{"compound": "TbAl4", "space_group": "#74", "system": "-3% biaxial strain in the (001) plane, other dimensions held", "method": "DFT-PBEsol", "mean distance to the nearest neighbour [Å]": 2.709, "shortest distance from Al to its first shell of neighbours [Å]": 2.561, "longest distance from Al to its first shell of neighbours [Å]": 3.088}
{"compound": "GeSi7", "space_group": "R3m", "system": "+1.6% biaxial strain in the (0001) plane, other dimensions held", "method": "DFT-PBEsol", "mean distance to the nearest neighbour [Å]": 2.371, "shortest distance from Si to its first shell of neighbours [Å]": 2.358, "longest distance from Si to its first shell of neighbours [Å]": 2.414}
{"compound": "SnGe2O6", "space_group": "#21", "system": "on the lattice of TiGe2O6", "method": "DFT-PBEsol", "mean distance to the nearest neighbour [Å]": 1.751, "mean distance from the Sn site to its 4 nearest neighbours [Å]": 1.922}
{"compound": "Pb2ZrHfO6", "space_group": "Pmm2", "system": "on the lattice of Pb2ZrTiO6", "method": "DFT-PBEsol", "mean distance to the nearest neighbour [Å]": 2.098, "mean distance from the Hf site to its 5 nearest neighbours [Å]": 2.013}
{"compound": "Ga5AlN6", "space_group": "#8", "system": "+2.4% biaxial strain in the (001) plane, other dimensions held", "method": "DFT-PBE", "mean distance to the nearest neighbour [Å]": 1.973, "shortest distance from Al to its first shell of neighbours [Å]": 1.932, "longest distance from Al to its first shell of neighbours [Å]": 1.957}
{"compound": "Sr2ZrTiO6", "space_group": "I4/m", "system": "+5.4% shear strain between [100] and [001]", "method": "DFT-PBEsol", "mean distance to the nearest neighbour [Å]": 2.093, "shortest distance from O to its first shell of neighbours [Å]": 1.952, "longest distance from O to its first shell of neighbours [Å]": 2.093}
{"compound": "TaNbN", "space_group": "#156", "system": "+1% uniaxial strain along [0001], other dimensions held", "method": "DFT-PBEsol", "mean distance to the nearest neighbour [Å]": 2.159, "shortest distance from N to its first shell of neighbours [Å]": 2.154, "longest distance from N to its first shell of neighbours [Å]": 2.167}
{"compound": "orthorhombic perovskite rubidium niobate", "system": "+2.4% uniaxial strain along [001], other dimensions held", "method": "DFT-PBEsol", "mean distance to the nearest neighbour [Å]": 2.082, "longest distance from O to its first shell of neighbours [Å]": 2.009}
{"compound": "Ba2TiSnO6", "space_group": "P4/mmm", "system": "+2.4% biaxial strain in the (001) plane, other dimensions held", "method": "DFT (r2SCAN)", "mean distance to the nearest neighbour [Å]": 2.208, "shortest distance from Ba to its first shell of neighbours [Å]": 2.913, "longest distance from Ba to its first shell of neighbours [Å]": 2.941}
{"compound": "ordered Al0.5Ga0.5N", "space_group": "#166", "system": "on the lattice of ScGaN2", "method": "DFT-PBE", "mean distance to the nearest neighbour [Å]": 2.184, "mean distance from the Al site to its 6 nearest neighbours [Å]": 2.166}
{"compound": "WMo2", "space_group": "#164", "system": "+2.4% uniaxial strain along [0001], other dimensions held", "method": "DFT-PBEsol", "mean distance to the nearest neighbour [Å]": 2.724, "shortest distance from W to its first shell of neighbours [Å]": 2.726, "longest distance from W to its first shell of neighbours [Å]": 2.785}
{"compound": "NaGeNO", "space_group": "#29", "system": "+1.5% shear strain between [001] and [010]", "method": "DFT-PBEsol", "mean distance to the nearest neighbour [Å]": 1.913, "longest distance from Ge to its first shell of neighbours [Å]": 1.875}